Simulation summary

HSE06 on r²SCAN geometries gives an O atom (bonded to 2 In and 1 Ga; 2.93 Å from the defect) at an O vacancy (charge 0; the missing O was bonded to 2 In and 2 Ga; nearest metals In at 1.6 Å, Ga at 2.0 Å, Ga at 2.4 Å, In at 2.6 Å and Zn at 2.9 Å) in glassy InGaZnO4 (remark: such values missed their lab check; a learned potential made the glass) a ¹⁷O quadrupole coupling constant (C_Q) of 4.30 MHz.